Crystal; Space group; System; Method; Remark; Ionisation energy [eV]
Ba₂H₆Os; #225; (1 1 1) slab, 4.6 Å thick layer; r2SCAN meta-GGA; -; 2.55
IrIn2BiO8; Cmmm; (010) surface, 6.9 Å film; HSE06 hybrid DFT; not the ground state; 7.46
SrTiN2; -; (100) film, about 10 Å thick, with Zr for the outermost Ti; r2SCAN meta-GGA; -; 2.93
tetragonal AgO₃Ta; -; (1 0 0) slab, 5.5 Å thick layer; GGA-PBEsol; -; 6.08
Ga2AlB2P5; Cm; (010) surface, 5.3 Å film; DFT-LDA; -; 5.56
AlCuTe₂; #6; 2D sheet, 1 monolayer; r²SCAN+D3(BJ)+SOC; -; 4.57
Te₃Ti₂; #12; (0 1 0) slab, 3.7 Å thick layer; HSE12s; -; 5.68
CdHg₂SSe₂; #36; (1 0 0) slab, 6.4 Å thick layer; HISS; -; 6.67
ordered HgS₀.₅Se₀.₅; #122; (1 1 0) slab, 8.5 Å thick layer; r²SCAN+rVV10; -; 5.64
Cl₆KLiMn; #149; (11-20) slab, 12.5 Å thick layer; r2SCAN meta-GGA; doubtful: the cell's symmetry or starting geometry may have kept it from a lower structure; 7.24
Cd2STe; Pmn21; (100) surface, 8.7 Å film; r2SCAN meta-GGA; -; 5.88
CdSe₃Zn₂; -; 2D sheet; r2SCAN meta-GGA; -; 6.30
alpha-V2O5; Pmmn; (100) surface, 8.8 Å film; DFT-LDA; -; 7.51
ordered Sr₀.₇₅Ca₀.₂₅S; #123; (1 1 0) slab, 14.7 Å thick layer; HSE06 hybrid DFT; -; 5.19
ordered K₂.₅Li₀.₅Sb; #166; (10-10) slab, 5.1 Å thick layer; r2SCAN meta-GGA; -; 1.85
SrLaAsS; R3m; (11-20) surface, 4.3 Å film; GGA-PBEsol; -; 3.78
CuO₈P₂Zn₂; #2; (0 0 1) slab, 6.1 Å thick layer; BEEF-vdW; -; 7.59
ordered In₀.₈Al₀.₂P₀.₂Sb₀.₈; #44; (1 0 0) slab, 8.9 Å thick layer; r2SCAN meta-GGA; -; 4.96
GaIn₂PSb₂; #119; (1 0 0) slab, 6.6 Å thick layer; r2SCAN meta-GGA; -; 4.77
MgC2; P42/mnm; (100) surface, 3.9 Å film; GGA-PBEsol; -; 6.55
Ge3Se2Te; P21/m; (010) surface, 6.1 Å film; HISS; -; 5.08
BaAu2GeTe4; I222; (010) surface, 7.9 Å film; PBEsol+D3(BJ); -; 5.52
BiF₃; #63; (1 0 0) slab, 9.5 Å thick layer; r2SCAN meta-GGA; -; 7.32
LiNaO₄Se; #82; (1 0 0) slab, 10.5 Å thick layer; HSE06 hybrid DFT; -; 8.69